{"formula": "amorphous Nb2O5", "case": "reaction Nb-O + H2 → Nb-H + H-O of one molecule with one Nb-O bond, at one 1.86 Å bond picked as typical, with the attacked Nb bonded to 6 O, and the leaving O to 2 Nb at an angle of 145° to the bond, with the molecule beside it, before it reacts", "xc": "r2SCAN+rVV10", "remark": "a learned potential made the glass", "interatomic distance from the attacked Nb center to the leaving-group O [Å]": 1.86, "Nb(attacked)–H(attacking, from the molecule) distance [Å]": 3.08, "distance of the transferred hydrogen from the incoming molecule's attacking hydrogen [Å]": 0.74, "O···H distance (leaving atom to transferred atom) [Å]": 2.76}